Calculated properties

| compound | case | theory | remark | log10(k_f/s⁻¹) at 250 °C |
|---|---|---|---|---|
| a-Si3N4 with 4.3 NH2/nm² and 4.3 NH/nm² | reaction C2H5S2* + H* → ethanedithiol at a full inhibitor layer of 1,2-ethanedithiol (bound by ethanedithiol + NH2* → C2H5S2* + NH3; 3.4 per nm²), surface cell area 1.16 nm² | transition-state theory on ωB97M-V//r²SCAN+rVV10 | r2SCAN+rVV10 missed its lab check on layers' densities and losses; a lower path may exist; its edge-sharing tetrahedra may be unusually reactive; one patch of a glass that a learned potential made; the products lie above the transition state; the reference surface relaxed to a lower form; the slab has a lower form; with estimated vibrations | -11.2 |
| amorphous SiO2 surface bearing 4.1 OH groups per nm² | reaction C4H10O3P* + H* → C4H10 + HO3P* at a full inhibitor layer of butylphosphonic acid (bound by BuPO3H2 + OH* → PC4H10O3* + H2O; 3.4 per nm²), surface cell area 1.45 nm² | transition-state theory on rev-vdW-DF2//r²SCAN+rVV10 | r2SCAN+rVV10 missed its lab check on layers' densities and losses; one patch of a glass that a learned potential made; the slab has a lower form; with estimated vibrations | -17.3 |